DFT results

DFT (r2SCAN) predicts that KPuO₅C in No. 194 (at 300 K) has a median speed (heat carriers along the worst direction) of 1.3 km/s and a median lifetime (heat carriers along the worst direction) of 4.6 ps.
DFT (r2SCAN) gives IrNiTa₂ in No. 123 a field gradient Vzz (Ir) of -10.7 ×10²¹ V/m², a field gradient's asymmetry (Ir) of 0.00, a quadrupole coupling size (Ir) of 212 MHz and a highest NQR line (Ir) of 106 MHz.
r2SCAN with spin–orbit coupling predicts that holes in SrCa3Hf4O12 in Pm has a highest power factor over relaxation time (600 K) of 23 ×10¹⁰ W/(m K² s) and a highest power factor over relaxation time (900 K) of 28 ×10¹⁰ W/(m K² s).
DFT (r2SCAN) predicts that FrHgF4 in C2/c has a field gradient Vzz (Hg) of 15.4 ×10²¹ V/m², a field gradient's asymmetry (Hg) of 0.58, a quadrupole coupling size (Hg) of 144 MHz and a highest NQR line (Hg) of 76.2 MHz.
DFT (r2SCAN) gives In₄Pt₃Pd in No. 146 a field gradient Vzz (Pt) of -1.51 ×10²¹ V/m² and a field gradient's asymmetry (Pt) of 0.81.
DFT (r2SCAN) gives La2RuPt3Si4 in P-4m2 a field gradient Vzz (Ru) of -3.77 ×10²¹ V/m².
DFT (r2SCAN) gives BeAlSiO₅H in No. 14 (at 300 K) a lattice thermal conductivity of 24 W/(m K), an isotopically pure lattice thermal conductivity of 24 W/(m K), a lattice thermal conductivity in 100 nm grains of 12 W/(m K), a lattice thermal diffusivity of 9.1 mm²/s and a heat capacity weighted anharmonic linewidth percent of frequency of 0.76.
r2SCAN with HSE06 band edges predicts that Sc on Hf's site in Hf3N4 in C2/m (site 4i at 0.23 0 0.73, in the growth that favours it most) has a formation energy with Fermi level in mid gap of 1.43 eV.